Calculated properties

formula, symmetry, theory, elastic modulus C44 [GPa], νH, longitudinal acoustic velocity (polycrystalline average) [km s⁻¹], polycrystalline shear wave velocity [km s⁻¹], ΘD (elastic) [K]
GdScTe2, "R-3m, rhombohedral", SevenNet-0 (machine-learned potential), 44.20, 0.327, 3.621, 1.835, 202.1